1. CaFe4(PO4)4 in P1: r2SCAN+U net spin moment 0.00 Bohr magnetons per atom
2. Sc2CoAs in P21/m: r2SCAN meta-GGA net spin moment 0.00 Bohr magnetons per atom
3. Sc4NiC2 in Cmcm: r2SCAN meta-GGA net spin moment 0.23 Bohr magnetons per atom
4. Cs2BaUSe4 in P2/m: r2SCAN+rVV10 net spin moment 0.25 Bohr magnetons per atom
5. Y6Pd2S in P21/c: r2SCAN meta-GGA net spin moment 0.17 Bohr magnetons per atom
6. ScUCl6 in C2/m: r2SCAN+rVV10 net spin moment 0.00 Bohr magnetons per atom
7. NiAlAtO6 in P42nm: r2SCAN+U net spin moment 0.00 Bohr magnetons per atom
8. Mn2Au8Al in C2/m: r2SCAN meta-GGA net spin moment 0.00 Bohr magnetons per atom
9. LaSc in Cmcm: r2SCAN meta-GGA net spin moment 0.00 Bohr magnetons per atom
10. YbNi5 in P6/mmm: r2SCAN meta-GGA net spin moment 0.46 Bohr magnetons per atom; vs expt.: saturation moment per atom 0.6 μB (CaCu5 type, along c, saturation moment per rare earth ion, Ni non-magnetic)
11. TiNi2Al3 in P4/mmm: r2SCAN meta-GGA net spin moment 0.00 Bohr magnetons per atom
12. Fr2MnH5 in I4mm: r2SCAN meta-GGA net spin moment 0.00 Bohr magnetons per atom
13. MnPt9Zn2 in P4/mmm: r2SCAN meta-GGA net spin moment 0.34 Bohr magnetons per atom
14. LiRu2O4 in Pnma: r2SCAN meta-GGA net spin moment 0.00 Bohr magnetons per atom
15. AgRh5S8 in F-43m: r2SCAN meta-GGA net spin moment 0.14 Bohr magnetons per atom
16. Cd3MnSe4 in P-43m: r2SCAN+rVV10 net spin moment 0.00 Bohr magnetons per atom